Simulation summary

We ran PBE0-D3(BJ) on r2SCAN+rVV10 geometries on the reaction Si-O + H2 → Si-H + H-O of one molecule with one Si-O bond in a-La2Si2O7 (for cleavage of one typical Si–O bond of length 1.61 Å, Si center bound to 4 O, departing O bound to 1 Si and 2 La, angles at O of 100° and 143° to the bond) (remark: barely checked against measurements; a learned potential made the glass; probably about 0.2 eV too low, to judge by coupled cluster on molecules; the search is unsure in glasses with a metal; the attacked bond doesn't fully break) and found that its transition-state energy (relative to the free gas and the empty glass) is 2.39 eV.
When the first transition state in the aqueous oxidation of the Si-Si bond of SiF3-SiH(SiH3)2 (a cluster model of silicon) by peracetic acid (3 further explicit waters, etchant at 1 mol/L, multistep oxidation; at this point: Si-O forms and H transfer) is calculated with ωB97M-V/SMD//B3LYP-D4, the Si-Si Wiberg bond order (bond to the leaving group) is 0.91, the intrinsic atomic orbital charge on the central Si is 1.66 e, the intrinsic atomic orbital charge on the leaving Si is -0.08 e and the Si-O Wiberg bond order (forming bond) is 0.27.
We ran a collision-limit estimate on r2SCAN-D4//PBE0-D3(BJ) on the gas-phase reaction Cr(CO)5(CNMe) → Cr(CO)5 + CNMe (CNMe: methyl isocyanide) (remark: not checked against measurements) and found that its log10 of an upper bound on the high-pressure rate constant in s⁻¹ (200 °C) is -4.0, its log10 of an upper bound on the high-pressure rate constant in s⁻¹ (300 °C) is -0.1 and its log10 of an upper bound on the high-pressure rate constant in s⁻¹ (400 °C) is 2.6.
When an O atom (bonded to 1 In and 3 Zn; 2.44 Å from the defect) at interstitial H (charge +1; as a hydroxyl; nearest metals Zn at 2.3 Å, Zn at 2.5 Å, Zn at 2.5 Å, In at 2.6 Å and Zn at 2.7 Å) in amorphous In-Zn oxide (In:Zn = 1:2) is calculated with DFT (r2SCAN) (remark: such values missed their lab check; a learned potential made the glass), the quadrupole coupling C_Q of ¹⁷O is 3.71 MHz and the field-gradient asymmetry η is 0.23.
We ran HSE06-D3(BJ)//r2SCAN+rVV10 on the reaction Br* + H* → HBr(g) (recombinative desorption) at two top atoms that face each other across a trough (Si-Br and Si-H) on otherwise H-terminated Si(110) (1.25 nm² supercell) (remark: r2SCAN+rVV10 missed its lab check on barriers; no saddle was found) and found that its activation barrier is 3.24 eV.
We ran DFT (r2SCAN) on Ni on Ti's site in RuTi (Pm-3m) (rich limits set by the pure elements or spontaneous vacancies, ignoring other compounds) (remark: not checked against measurements) and found that its solution energy (Ru-rich, Ni from bulk Ni) is 0.56 eV and its solution energy (Ti-rich, Ni from bulk Ni) is 2.26 eV.
When Ir on Ga's site in zinc-blende GaAs (F-43m) (charge 0, spin 1, about Cs symmetry, nucleus: Ga with 4 As at 2.45 to 2.46 Å, 4.01 Å from the atom with the most spin, mean of 2 alike) is calculated with DD-PBE0 on HSE06 geometries (remark: the ground state is unsure), the net spin on the atom (in its Voronoi cell) is 0.029 electrons.
When indium impurity at the CSL Σ9 (114)[1-10] symmetric tilt boundary in fcc copper (Γ = 1/1.08 atoms/nm²) is calculated with DFT (r2SCAN) (remark: this method missed its lab check), the segregation energy from a substitutional site in bulk Cu (negative if bound) (most stable site) is -0.62 eV.
We ran DFT (r2SCAN) on a Ga atom (neighbours O at 1.82, 1.85 and 1.87 Å; H at 1.57 Å; nearest metal In at 3.24 Å; 1.57 Å from the defect) at interstitial H (charge -1; as H on metal; nearest metals Ga at 1.6 Å, In at 2.4 Å, In at 3.1 Å, In at 3.3 Å and Ga at 3.6 Å) in a-In-Ga-O (cation ratio In:Ga = 3:1) (remark: not checked against measurements; a learned potential made the glass; usually not the lowest form at this charge; includes a lasting rearrangement of the glass; without the cell's charged background, about 0.2 eV higher per unit of positive charge; with the core hole its sign may differ) and found that its initial-state Ga 1s binding-energy shift (relative to its element's mean in the defect-free film) is 0.15 eV and its initial-state Ga 1s binding-energy shift (relative to the same atom without the defect) is 0.20 eV.
We ran r2SCAN+rVV10//rev-vdW-DF2 on CHCHCHCHC adsorbed on Al/Cu-terminated θ-CuAl2(101) (remark: the same calculation in rev-vdW-DF2 missed its lab check) and found that its formation energy (against CH4(g) and H2(g)) is 7.06 eV.
We ran r2SCAN with semicore states on a Ga atom (bonded to 5 O at 1.90 to 1.98 Å) in a-In-Ga-O (cation ratio In:Ga = 1:5) (defect-free, melt-quenched sample 6) (remark: such values missed their lab check; a learned potential made the glass) and found that its quadrupole coupling C_Q of ⁷¹Ga is 14.1 MHz.
We ran PBEsol on HSE06 geometries on the F–N complex (F_{O}–N_{O}) in corundum (alumina) (defect charge -1, electron spin 1/2, point symmetry ~C1) (remark: this charge is never the stable one) and found that its net spin on all the Al atoms is 0.48 electrons, its net spin on all the F atoms is 0.12 electrons, its net spin on all the N atoms is 0.02 electrons and its net spin on all the O atoms is 0.39 electrons.
When the reaction CoH(PF3)4(g) + Si2H6(g) → CoSi2(s) + 4 PF3(g) + 7/2 H2(g) is calculated with rev-vdW-DF2 (remark: this method missed its lab check, putting depositions too far uphill), the electronic reaction energy is 0.19 eV, the reaction free energy with each gas at 1 bar (200 °C) is -3.71 eV, the reaction free energy with each gas at 1 bar (300 °C) is -4.44 eV and the reaction free energy with each gas at 1 bar (400 °C) is -5.16 eV.
We ran rev-vdW-DF2 on the band of the O-H stretch of OH bonded to Hf and Si (one mode per cell) at the reacting site after the step Hf-O-H* + SiMe3(NMe2) → Hf-O-SiMe3* + HNMe2 (earlier: HfCl4 binds at O-H and loses Cl as HCl, then H2O replaces the grafted group's Cl with OH, releasing HCl (three times)) on hydroxylated α-cristobalite SiO2(101) (single silanols, 4.9 OH/nm²) (1.6 nm² surface cell) (remark: another conformer than in r2SCAN+rVV10; the product may have lower forms) and found that its mean length of the stretching bonds is 0.978 Å.
We ran harmonic transition-state theory on optB88-vdW//rev-vdW-DF2 on the elementary step MoI4* → MoI3* + I* on O-covered Mo(110) with 10.7 preadsorbed O atoms per nm² (supercell area of 1.12 nm²) (remark: the same calculation in rev-vdW-DF2 missed its lab check on clean surfaces' barriers; the layer has a lower arrangement that the search missed; the saddle has no imaginary mode on a rigid slab; the layer rearranges into a higher form than its reference, and a lower one may exist; may be too fast, as any rise to the separated fragments isn't counted) and found that its log10 of the reaction probability per collision from the gas (300 °C, if the layer doesn't block it) is 0.0.
We ran rev-vdW-DF2 on the band of the symmetric N-C stretch of CH3 bonded to N (3 modes per cell) at the reacting site after the step O-H* + Hf(NMe2)4 → O-Hf(NMe2)3* + HNMe2 on OH/NH-terminated β-Si3N4(0001) (6.0 OH nm⁻², 6.0 NH nm⁻²) (1.5 nm² surface cell) (remark: the product may have lower forms) and found that its mean length of the stretching bonds is 1.457 Å.
When P63mc 4H-SiC with 6.25% Mg occupancy of the C sublattice (3.0×10²¹ cm⁻³) (periodic array of neutral dopants, site beside 4 Si (quasi-cubic), at the undoped r2SCAN lattice, site symmetry 1, no spin-orbit coupling) is calculated with TASK on r2SCAN geometries (remark: not checked against measurements; the structure may be peculiar to so small a cell; another form is close in energy, and other methods may prefer it), the shift of the valence band edge on doping (aligned at the host's cores) is -0.233 eV, the spectral weight kept by the valence band edge is 76 % and the share of the valence band edge on Mg is 0.1 %.
When the N–Si complex (N_{C}–Si_{C}) in cubic diamond (carbon) (charge state 0, total spin 1/2, point group approx. Cs) is calculated with PBEsol on HSE06 geometries, the net spin on all the C atoms is 0.81 electrons, the net spin on all the N atoms is 0.18 electrons and the net spin on all the Si atoms is 0.01 electrons.
We ran DD-PBE0 on HSE06 geometries on P on In's site next to a vacancy of In in zinc-blende InP (F-43m) (charge 0, spin 1/2, about Cs symmetry, nucleus: P with 3 In at 2.55 to 2.56 Å, with the most spin) (remark: a lower, rearranged state exists; the isotropic part lacks core polarization) and found that its isotropic ³¹P hyperfine coupling a is 229 MHz and its axial ³¹P hyperfine coupling b (A∥ = a + 2b) is 220 MHz.
When CH3CHCHC(CH3)O* → CH3CCHC(CH3)O* + H* on the Al-terminated NiAl(100) surface is calculated with r2SCAN+rVV10//rev-vdW-DF2 (remark: not checked against measurements), the reaction energy (each species adsorbed separately) is 0.05 eV.
When the reaction Ru(dmbd)(CO)3* → Ru(CO)3* + dmbd* on Ru(10-15) precovered with 5.9 O per nm² (1.69 nm² cell, dmbd: 2,3-dimethylbutadiene) is calculated with r2SCAN+rVV10//rev-vdW-DF2 (remark: the same calculation in rev-vdW-DF2 missed its lab check on clean surfaces' barriers; the layer rearranges into a higher form than its reference, and a lower one may exist; the search may have missed a lower arrangement of the layer; a lower path, on which other bonds change too, may exist; the clean surface was searched harder than the layer; DFT didn't follow the whole path; it binds differently on the clean surface), the energy of the transition state less that on the clean surface, both relative to the gas is 2.54 eV.
We ran PBEsol ΔSCF on r2SCAN+rVV10 geometries on a surface O atom (bonded to 4 Ga; 1.6 Å below the adsorbate-free surface's top heavy atom) beside reacted H2 (split into H (on Ga) and H (on O)) on bare β-Ga2O3(010) (coverage 0.73 per nm²) (remark: its lab check passed, but had no case like this; the surface is metastable, as it has a lower form; other products may be lower) and found that its core-level O 1s binding energy (from the vacuum level of the adsorbate-free surface, calibrated to one measured line) is 536.83 eV and its core-level O 1s binding-energy shift (relative to the substrate's own line) is 0.41 eV.
When gas-phase Cl2 activation by Pt(CH3)2(CO)2 through oxidative addition to yield Pt(CH3)2Cl2(CO)2 is calculated with CCSD(T)//ωB97X-D3(BJ) (remark: the same calculation in ωB97M-V missed its lab check on transition metals' reaction enthalpies), the reaction enthalpy at 298 K is -161.6 kJ/mol.
We ran DFT (r2SCAN) on Te substituting for Sb at the Ga core of a 30° Shockley partial in gallium antimonide (No. 216) (Burgers vector 1/6⟨112⟩, line along ⟨110⟩, glide plane (111), core structure: glide set, with its core atoms paired along the line, one defect per 17.3 Å of line) and found that its distance from Te to its nearest atom (in the bulk, charge +1) is 2.76 Å and its Löwdin charge of Te (in the bulk, charge +1) is 0.28 e.
We ran hybrid DFT (HSE06) on the H-decorated V_O near the interface of SiO2 on the polar faces of 4H-polytype SiC (a-SiO2, 3.1 Å from interface 1 with the Si-terminated (0001) face of 4H-SiC) (remark: one site in one model) and found that its net spin moment (charge state 0) is 1 μB, its length of the H atom's shortest bond, to Si (charge state 0) is 1.455 Å, its intrinsic atomic orbital (IAO) charge of the H atom (charge state 0) is -0.17 e and its largest Hirshfeld spin of one atom, on Si (charge state 0) is 0.65 μB.
We ran LAK on r2SCAN geometries on an O atom (bonded to 1 In, 2 Ga and 1 Zn at 1.90 to 2.47 Å) in amorphous indium gallium zinc oxide with an atomic ratio of In:Ga:Zn = 2:3:1 (defect-free, melt-quenched sample 8) (remark: such values missed their lab check; a learned potential made the glass) and found that its quadrupole coupling C_Q of ¹⁷O is 5.68 MHz.
When the Ti–N complex (Ti_{Hf}–N_{i}) in monoclinic hafnium oxide (M_tot = 0 μ_B at q = -1, M_tot = 1 μ_B at q = -2, metastable state at q = -1) is calculated with hybrid DFT (HSE06) (remark: one charge is never the lowest (negative U); such values missed their lab check), the relaxation energy (charge -1, from the geometry of charge -2) is 0.93 eV, the Huang Rhys factor (charge -1, from the geometry of charge -2) is 17, the effective phonon energy (charge -1, along the -1/-2 configuration coordinate) is 48 meV, the relaxation energy (charge -2, from the geometry of charge -1) is 0.96 eV, the Huang Rhys factor (charge -2, from the geometry of charge -1) is 18 and the effective phonon energy (charge -2, along the -1/-2 configuration coordinate) is 46 meV.
When the recoil ejection of Zn from the surface of unterminated wurtzite-phase ZnO(10-10) (PKA: Zn, 3 Zn-O bonds to the surface, depth 0.34 Å below the highest atom, recoil energy 9.671 eV at polar angle 25° from the outward normal, random unblocked azimuth, 1.34 nm² cell, 0 K, single MD trajectory) is calculated with r2SCAN molecular dynamics, the force pulling the Zn back (at 141.49 fs) is 0.22 eV/Å and the force pulling the Zn back (at 180.09 fs) is 0.19 eV/Å.
When the formation of Ta(NH2)* and CH3OH* from Ta(CH3O)(NH2)* and H* on the nitrogen-terminated (10-11) facet of ε-TaN is calculated with optB88-vdW//rev-vdW-DF2 (remark: this method puts whole depositions too far uphill), the reaction energy (each species adsorbed separately) is 2.00 eV.
We ran DFT (r2SCAN) on Er on Ti's site in rhombohedral BaTiO3 (R3m) and found that its distance from the Er atom to its nearest neighbour, O (charge +1) is 2.13 Å and its displacement of the Er atom from the lattice site (charge +1) is 0.16 Å.
When Ru at the coincidence interface of Ir(111) with TiN(001) (one solute atom per 1.02 nm², matched at 16:11 surface cells, rotated by 4.3°, TiN strained by 3.6% and 0.3%) is calculated with DFT-PBEsol (remark: the same calculation in r2SCAN missed its lab check; an idealized interface, with no sites tried inside the TiN), the Rice-Wang change in the work of separation per solute atom (negative if embrittling) (solute on the TiN fracture surface) is 3.47 eV.
We ran TASK on LuAlSi (No. 63) (remark: not checked against measurements) and found that its ballistic conductance per area (across the (111) plane) is 0.446 ×10¹⁵ S/m² and its ballistic conductance per area (mean over all planes) is 0.394 ×10¹⁵ S/m².